Calculated properties

According to MACE-MPA-0 (machine-learned potential), CaFeRhP2 [#119] has an energy of formation of -0.9 eV per atom.

According to r2SCAN, SiSn [P3m1] has an energy of formation of 0.1 eV per atom.

According to r2SCAN, Ti4Ag3Au5 [#107] (I4mm order with 40% unlike pairs) has an energy of formation of -0.2 eV per atom.

At the HSE06+D3(BJ) level, Li2Bi2ZrO4Se2 [#139] (remark: doubtful: it includes the strain energy of another functional's geometry) shows an energy of formation of -1.8 eV per atom.

According to PBEsol, CaFe4Sb12 [Im-3] (spins ferromagnetic) has an energy of formation of -0.2 eV per atom.

At the r2SCAN level, Ir5NiCu4 [P3m1] shows an energy of formation of 0.1 eV per atom.

At the HSE06 level, NiWP2 [#194] shows an energy of formation of -0.5 eV per atom.

According to r2SCAN, Sr3NiO [Pm-3m] has an energy of formation of -1.0 eV per atom.

At the MACE-MPA-0+D3(BJ) (machine-learned potential) level, ZnAl2SnN4 [#6] shows an energy of formation of -0.8 eV per atom.

At the optPBE-vdW level, NiAg3 [P4/nmm] (remark: doubtful: it includes the strain energy of another functional's geometry) shows an energy of formation of 0.1 eV per atom.

According to PBEsol, Zn2TlAlCl4 [#8] has an energy of formation of -0.8 eV per atom.

At the PBEsol level, KAsF4 [Pmn21] shows an energy of formation of -2.3 eV per atom.

At the HSE06 level, MoNiCu5 [#8] (remark: doubtful: it includes the strain energy of another functional's geometry) shows an energy of formation of 0.3 eV per atom.

At the SevenNet-l3i5 (machine-learned potential) level, ZrMn2P2 [#139] (remark: doubtful: it relaxed to a cell whose proportions differ from the given one's by over 8%) shows an energy of formation of -0.9 eV per atom.

According to HSE06, Mg2Hg3S5 [I-4m2] has an energy of formation of -0.7 eV per atom.

At the PET-MAD-S 1.6 (machine-learned potential) level, Cu2CdZrTe4 [#39] shows an energy of formation of -0.4 eV per atom.

According to LDA, Ti5Ga3 [#65] (remark: doubtful: it includes the strain energy of another functional's geometry) has an energy of formation of -0.4 eV per atom.

At the LDA level, Hf4Cr3C2N5 [#160] (remark: doubtful: it includes the strain energy of another functional's geometry) shows an energy of formation of -1.4 eV per atom.

According to PBEsol, SrGa6 [#221] has an energy of formation of 0.1 eV per atom.

At the r2SCAN level, NiSiP2 [#46] shows an energy of formation of -0.3 eV per atom.

According to r2SCAN+D3(BJ), C2H12Tl2N2 [#14] has an energy of formation of 0.1 eV per atom.

According to PET-MAD-S 1.6 (machine-learned potential), MgAgAlTe3 [#8] has an energy of formation of -0.6 eV per atom.

At the LDA level, Sr2Ir [#140] shows an energy of formation of -0.1 eV per atom.

At the rev-vdW-DF2 level, Ag4SeF2 [#139] shows an energy of formation of -0.5 eV per atom.